Calculated properties

According to rev-vdW-DF2, the reaction CO2* → CO* + O* on Si-terminated Mo3Si(110) has an O-C bond length in the transition state (breaking bond) of 1.53 Å, a magnitude of the TS imaginary frequency with the slab atoms held fixed of 117 cm-1, a Bader charge on the adsorbate in the transition state (net) of -1.27 e and a ΔZPE‡ (forward) of -0.05 eV.

At the HSE06 + one-dimensional multiphonon theory level, H at an interstitial site adjacent to C on the Si site in β-Si3N4 [P63/m] (total magnetic moment 1 μB for q = -2 and 0 μB for q = -3, metastable configuration at q = -3) (remark: it has rearranged away from the named sites; one charge is never the lowest (negative U); the repulsion is overstated; such values missed their lab check badly, and real capture can be far faster) shows a σ_n (direct multiphonon, 300 K, q = -2) of 6.9e-20 cm², a σ_n (direct multiphonon, 150 K, q = -2) of 2.1e-21 cm², a σ_n (direct multiphonon, 450 K, q = -2) of 3.6e-19 cm², an electron trapping coefficient at 300 K via direct multiphonon emission, trap charge state -2 prior to capture of 9.6e-13 cm³/s and an activation energy of the electron capture cross-section near 300 K, charge state -2 of 0.11 eV.